{"compound": "O₃ScTi", "space_group": "Pm-3m, #221", "method": "r²SCAN", "mean atomic volume [A^3/atom]": 11.1}
{"compound": "CCr₂La₂Si₂", "space_group": "I4/mmm, #139", "method": "HSE", "lowest q = 0 optical phonon frequency ν_opt (minus sign if imaginary) [1/cm]": 101.8}
{"compound": "AsBiP₄Y₆", "space_group": "C2/m, #12", "method": "GGA-PBEsol", "density of electronic states g(E) within roughly 0.4 eV on either side of the Fermi level [states/eV per atom]": 0.165}
{"compound": "GaIrRhZn", "space_group": "F-43m, #216", "method": "PBEsol+DMFT", "maximum PM-phase persistent d-shell moment [Bohr magnetons]": 0.026, "max. instantaneous d moment [Bohr magnetons]": 1.126, "quasiparticle mass renormalisation": 1.050}
{"compound": "2H delafossite AlCuO₂", "method": "DD-r2SCANH", "calculated direct gap Eg,dir [eV]": 4.293}
{"compound": "MoN₃WZr", "space_group": "Imm2, #44", "system": "on the lattice of ZrMoCrN3", "method": "N12", "calculated band gap Eg [eV]": 0.00}
{"compound": "hexagonal BaSe₃Ti", "system": "+2% uniaxial strain along [0001], other dimensions held", "method": "vdW-DF-cx", "remark": "doubtful", "density of electronic states g(E) within roughly 0.2 eV on either side of the Fermi level [states/eV per atom]": 0.325}
{"compound": "C₂₂H₁₂N₂O₂S", "space_group": "P-1, #2", "system": "at 1.5 GPa", "method": "AK13", "remark": "doubtful", "directionally averaged hole effective mass (harmonic mean) [m₀]": 7.102}
{"compound": "CrTaW", "space_group": "P-4m2, #115", "method": "r²SCAN", "formation energy from the elements [eV/atom]": 0.10}
{"compound": "Fe₂Np", "space_group": "Fd-3m, #227", "method": "PET-OMat-S (machine-learned potential)", "formation energy from the elements [eV/atom]": 0.07}
{"compound": "ReS₄Sn", "space_group": "C2/m, #12", "method": "HISS", "highest spin magnetic moment among all atomic sites [Bohr magnetons]": 2.147}
{"compound": "Al₂CoPt₂", "space_group": "Imm2, #44", "method": "EAM (force field)", "mean atomic volume [A^3/atom]": 14.5}
{"compound": "InLuGe2O7", "space_group": "C2/m", "method": "WC", "remark": "doubtful: it includes the strain energy of another functional's geometry", "formation energy from the elements [eV/atom]": -2.13}
{"compound": "BeO2", "space_group": "Pa-3", "method": "HSE", "density ρ [g/cm3]": 3.515, "average distance from each atom to its closest neighbor [Å]": 1.562, "unit-cell edge length a [Å]": 4.263, "mean distance d_avg of the 6 nearest atoms from the Be site [Å]": 1.814}
{"compound": "HgCoC4N4Se4", "space_group": "I-4", "method": "PBEsol+SOC", "highest spin magnetic moment among all atomic sites [Bohr magnetons]": 2.456, "maximum magnitude of the site-projected orbital moment [Bohr magnetons]": 0.166}
{"compound": "Co₂Fe₂Mn₃", "space_group": "Fmmm, #69", "system": "+0.8% uniaxial strain along [001]", "method": "r²SCAN", "calculated band gap Eg [eV]": 0.00}
{"compound": "CoCuSe₄Sn", "space_group": "Imma, #74", "method": "GGA-PBEsol", "lowest q = 0 optical phonon frequency ν_opt (minus sign if imaginary) [1/cm]": 50.80}
{"compound": "Hf3B2N", "space_group": "P-3m1", "system": "-2.4% uniaxial strain along [0001]", "method": "r²SCAN", "mean atomic volume [A^3/atom]": 13.0}
{"compound": "MgPb₂S₄Zn", "space_group": "Pm, #6", "system": "on the lattice of Pb2MgZnSe4", "method": "GGA-PBEsol", "remark": "doubtful: a control may not isolate what it is meant to, or may not be quite as described", "directionally averaged hole effective mass (harmonic mean) [m₀]": 1.107}
{"compound": "FScSe", "space_group": "P6₃mc, #186", "method": "GGA-PBEsol", "K0 [GPa]": 84}
{"compound": "Cr6SnPb", "space_group": "Pm-3", "method": "MACE-MPA-0 (machine-learned potential)", "longitudinal sound velocity vl (polycrystalline) [km/s]": 4.366, "transverse wave speed cT in a polycrystalline solid [km/s]": 1.594, "Debye temperature derived from elastic moduli [K]": 222.0}
{"compound": "Au₆HfMn", "space_group": "C2/m, #12", "method": "GGA-PBEsol", "lowest q = 0 optical phonon frequency ν_opt (minus sign if imaginary) [1/cm]": 53.53}
{"compound": "Ge₂Ni₃SiZr₃", "space_group": "P-62m, #189", "method": "MACE-MPA-0 (machine-learned potential)", "C44 [GPa]": 123.5, "Voigt-Reuss-Hill Poisson ratio ν_VRH": 0.288, "longitudinal sound velocity vl (polycrystalline) [km/s]": 6.041, "transverse wave speed cT in a polycrystalline solid [km/s]": 3.296, "Debye temperature derived from elastic moduli [K]": 438.2}
{"compound": "FeO₆Pb₂Ta", "space_group": "Pmm2, #25", "system": "+2% uniaxial strain along [001]", "method": "r²SCAN", "remark": "not the ground state", "mean atomic volume [A^3/atom]": 13.3}
{"compound": "Al₄MgSr", "space_group": "P6/mmm, #191", "method": "PET-OMat-S (machine-learned potential)", "formation energy from the elements [eV/atom]": -0.14}
{"compound": "Ga₂MgO₄", "space_group": "Pnma, #62", "method": "SevenNet-0 (machine-learned potential)", "polycrystalline shear modulus in the Voigt-Reuss-Hill approximation [GPa]": 70.01, "VRH-averaged elastic modulus E [GPa]": 184.5, "Voigt-Reuss-Hill Poisson ratio ν_VRH": 0.318, "longitudinal sound velocity vl (polycrystalline) [km/s]": 6.906, "transverse wave speed cT in a polycrystalline solid [km/s]": 3.569, "Debye temperature derived from elastic moduli [K]": 555.3}
{"compound": "Ge3Si3N8", "space_group": "R3", "system": "-1.5% uniaxial strain along [0001]", "method": "GGA-PBEsol", "conduction-band effective mass [m₀]": 0.37}
{"compound": "Rb2Ag2HfSe4", "space_group": "C222", "method": "GGA-PBEsol", "formation energy from the elements [eV/atom]": -0.95}
{"compound": "Br₆C₆", "space_group": "P2₁/c, #14", "method": "rVV10", "mean atomic volume [A^3/atom]": 20.6}
{"compound": "Al₂CoNi", "space_group": "Pmma, #51", "system": "+1% biaxial strain in the (010) plane", "method": "EAM (force field)", "mean atomic volume [A^3/atom]": 11.5}
{"compound": "Pb₄SSe₂Te", "space_group": "Cccm, #66", "method": "GGA-PBEsol", "ΔE relative to the I-4m2 configuration [meV atom⁻¹]": -9.391}
{"compound": "Co₂LaP", "space_group": "Cmmm, #65", "system": "spins ferromagnetic", "method": "GGA-PBEsol", "net magnetization [Bohr magnetons per atom]": 0.04}